sodium yttrium sulfide(11-20) surface (space group R-3m), thickness t = 4.0 Å / r²SCAN / mean NN distance 2.608 Å / z_max − z_min of the slab's atomic positions 2.145 Å / smallest interatomic separation 2.562 Å
CuSn4(010) surface (space group Ccce), thickness t = 12.1 Å / PBE / surface energy 0.32 J/m²
MnPdGe, (10-10) slab, thickness of about 10 Å, with substitution of the outermost Pd by Hf / PBEsol / DOS within ~0.2 eV of EF 0.701 states/eV per atom / spin polarization around the Fermi energy 6.03 % / largest atomic spin magnetic moment 3.247 μB
orthorhombic perovskite strontium hafnate (space group Pnma) / PBEsol / formation enthalpy -3.51 eV/atom [lab value: formation enthalpy -426.26 kcal/mol (298 K)]
wurtzite aluminum nitride(10-10) surface, thickness t = 13.5 Å / HSE06@PBE / valence band maximum below the vacuum level 6.59 eV [lab value: AlN (P63mc): ionisation energy 9.5 eV (air-exposed epitaxial film, unchanged after sputter and anneal, synchrotron ARUPS)]
TeSe2 (space group P1) / HSE03 / calculated bandgap energy 0.49 eV
Ge3SSeTe (space group Cm) / RPBE / calculated bandgap energy 0.62 eV
AgCd (space group Pm-3m), neutral Ag-on-Cd antisite, 32-atom cell / PBEsol / average nearest-neighbor outward relaxation at the defect site -0.018 Å / largest displacement of a host atom 0.018 Å
Al3In3P5As (space group P1) / PET-OMAD-S (machine-learned potential) / vL (polycrystal) 5.442 km s⁻¹ / S-wave velocity of the polycrystalline material 2.934 km s⁻¹ / Debye temperature (elastic) 342.1 K
CoNiAl2(100) surface (space group Pmma), thickness t = 4.0 Å / PBEsol / DOS within ~0.2 eV of EF 0.789 states/eV per atom
Ga5AlPAs5 (space group Pm), neutral Vac_As (site 5 of 5), 24 atoms per supercell / r²SCAN (remark: doubtful) / net spin magnetisation per cell 0.333 μB / largest atomic spin magnetic moment 0.045 μB
MnPtAs(110) surface (space group F-43m), thickness t = 4.2 Å / PBEsol / calculated bandgap energy 0.00 eV